{"compound": "B19 MoRh", "space_group": "Pmma", "system": "(100) slab, sites: 2", "method": "RPA, on RPBE's structures", "adsorption energy of CO in the RPA [eV]": -1.38}
{"compound": "Ir1 Ni1 Si1", "space_group": "F-43m", "system": "(111) slab", "method": "RPA, on RPBE's structures", "adsorption energy of CO in the RPA [eV]": -1.45}
{"compound": "rock-salt ZrN", "system": "(100) slab, sites: 2", "method": "RPA, on RPBE's structures", "adsorption energy of CO in the RPA [eV]": -0.57}
{"compound": "Rh2As", "space_group": "Fm-3m", "system": "(110) surface, sites: 2", "method": "RPA, on RPBE's structures", "adsorption energy of CO in the RPA [eV]": -1.34}
{"compound": "Gd1 Na1 O2", "space_group": "I4_1/amd", "system": "(001) slab, sites: 1", "method": "the study of adsorption in the RPA (on RPBE's orbitals and r2SCAN's structures)", "adsorption energy of CO in the RPA [eV]": -0.40}
{"compound": "MgZrBi", "space_group": "P4/nmm", "system": "(001) surface, sites: 1", "method": "RPA, on RPBE's structures", "adsorption energy of CO in the RPA [eV]": -0.35}
{"compound": "Li2CuGa2", "space_group": "R-3m", "system": "(01-12) surface", "method": "RPA, on RPBE's structures", "remark": "relaxed again to a volume 8% larger than its try's", "adsorption energy of CO in the RPA [eV]": -0.23}
{"compound": "N3 Ti2 Zr2", "space_group": "C2/m", "system": "(31-1) slab", "method": "RPA, on RPBE's structures", "adsorption energy of CO in the RPA [eV]": -1.54}
{"compound": "Al1 N2 Zr3", "space_group": "P6_3/mmc", "system": "(0001) slab", "method": "RPA, on RPBE's structures", "adsorption energy of CO in the RPA [eV]": -3.12}
{"compound": "N3 Sc1 Zr2", "space_group": "Immm", "system": "(101) slab", "method": "RPA, on RPBE's structures", "adsorption energy of CO in the RPA [eV]": -1.04}
{"compound": "C2 Hf1 Ti1", "space_group": "R-3m", "system": "(10-14) slab", "method": "RPA, on RPBE's structures", "adsorption energy of CO in the RPA [eV]": -0.88}
{"compound": "Os2 Si2 Tm1", "space_group": "I4/mmm", "system": "(001) slab", "method": "RPA, on RPBE's structures", "adsorption energy of CO in the RPA [eV]": -0.51}
{"compound": "C2 Nb1 Ti1", "space_group": "R-3m", "system": "(10-14) slab, sites: 2", "method": "the study of adsorption in the RPA (on RPBE's orbitals and r2SCAN's structures)", "adsorption energy of CO in the RPA [eV]": -0.52}
{"compound": "Hf3TiIn2C2", "space_group": "P3m1", "system": "(0001) surface", "method": "RPA, on RPBE's structures", "adsorption energy of CO in the RPA [eV]": -2.36}
{"compound": "Tm2Mo2C3", "space_group": "C2/m", "system": "(001) surface", "method": "RPA, on RPBE's structures", "adsorption energy of CO in the RPA [eV]": -2.50}
{"compound": "B2 ScRu", "space_group": "Pm-3m", "system": "(110) slab", "method": "RPA, on RPBE's structures", "adsorption energy of CO in the RPA [eV]": -2.07}